RPBE//r2SCAN+rVV10 run on chlorine-covered silicon (110) surface, reaction SiH4(g) + Cl* → SiH3* + HCl(g) (exchange with a surface group; the two bonds swap partners) at a surface Si atom, A = 1.25 nm² per surface cell (remark: not checked against measurements; includes the strain of a crowded layer) finished: adsorption energy before reaction (negative if bound) = 0.08 eV, reaction energy (from the separated reactants to the separated products) = 0.80 eV, reaction energy (from the separated reactants to the adsorbed products, before desorption) = 0.86 eV, desorption energy of the gaseous product = -0.06 eV
HSE06-D3(BJ)//r2SCAN+rVV10 run on α-cristobalite SiO2(101) with single silanols (one OH per surface Si) at 4.9 per nm², reaction O-MoOCl3* + NH3 → O-MoOCl2(NH2)* + HCl (co-reactant's ligand exchange; following O-H* + MoOCl4 → O-MoOCl3* + HCl; the grafted Mo is bonded to one O of the surface), A = 1.63 nm² per surface cell (remark: not checked against measurements) finished: adsorption energy before reaction (negative if bound) = -1.08 eV, reaction energy (from the separated reactants to the separated products) = 0.64 eV, reaction energy (from the separated reactants to the separated products, at the best site found) = 0.24 eV